First-principles data

| formula | symmetry | system | functional | remark | net magnetic moment [μB per atom] |
|---|---|---|---|---|---|
| MnFe2Ni | P4mm | - | LAK | - | 2.5 |
| CoPtPd4Ni2 | R3m | - | LDA | - | 0.5 |
| CuNi | C2/m | - | PBE | - | 0.1 |
| Ni | Fm-3m | (111) surface, 16.2 Å film | PBE | - | 0.6 |
| Co₂MnNiPd₁₂ | I4/mmm | - | WC | - | 0.8 |
| IKMgNiO₆ | P312 | - | PBEsol | - | 0.2 |
| Cu (copper) | - | film with its surfaces parallel to the (111) planes, thickness ~10 Å, Ni replacing the outermost Cu atoms | PW91 | - | 0.1 |
| NbO₄Ti | F222 | - | r2SCAN | - | 0.1 |
| Co₂C (dicobalt carbide) | Pnnm | (100) facet, 10.8 Å thick film | r2SCAN | - | 0.4 |
| ferrite (elemental iron) | - | (110) facet, 4.0 Å thick film | PBE | - | 2.6 |
| CrPtTe₂ (112̄0) surface | P3̄m1 | 6.2 Å thick film | LDA | - | 0.8 |
| B₂CoFe₂Ni | Cm | - | PBE | - | 0.9 |
| GeMgMn (100) surface | P4/nmm | 7.8 Å thick film | RPBE | - | 0.9 |
| MnPtSe4 | - | sheet | LDA | - | 0.5 |
| MnS (manganous sulfide) | Fm3̄m | - | LDA | - | 1.8 |
| Co (cobalt metal) | Fm3̄m | (001) facet, 8.8 Å thick film | PBEsol | - | 1.7 |
| Bi₂EuMg₂ (0001) surface | P3̄m1 | 7.6 Å thick film | r²SCAN+D4 | - | 1.4 |
| Al₂As₃GaMgMn₆ | P6̄m2 | - | LDA | - | 0.8 |
| CoAl (cobalt monoaluminide) | C2/m | - | PBE | - | 0.1 |
| N₂TaV (112̄0) surface | P6̄m2 | 7.1 Å thick film | r2SCAN | doubtful | 0.2 |
| HfO₄V (001) surface | P2₁/c | 5.1 Å thick film | r2SCAN | - | 0.2 |
| Al₂GeNi₉ | P3̄m1 | - | PBEsol | - | 0.1 |
| CoFe (010) surface | P2₁/m | 12.0 Å thick film | PBEsol | - | 2.2 |
| FeNi₆Pt | Fm3̄m | - | PBEsol | - | 0.9 |
| Al₂CoRh (110) surface | P4/mmm | 8.3 Å thick film | r²SCAN+rVV10 | - | 0.1 |
| AlBi₂FeO₆ | R3 | - | LDA+U | - | 0.5 |
| AsClCuSc | R3m | 2D form, 1L nanosheet | LDA | - | 0.0 |
| MgSnTe₄Ti | R3m | - | rVV10 | - | 0.0 |
| Co₈Sn₄Ti₃V | Pm3̄m | - | PBEsol | doubtful: the smearing may have much effect on the result | 0.6 |
| As₂Fe₂K (101) surface | I4/mmm | 7.1 Å thick film | PBE | - | 0.7 |
| Al₃Co₆TaTi₂ | Pmm2 | - | LDA | - | 0.0 |
| NiPd | - | film with its surfaces parallel to the (100) planes, ≈13-Å-thick layer, film plane {111} in the underlying cubic frame, outermost Pd exchanged for Au | LDA (VWN) | - | 0.4 |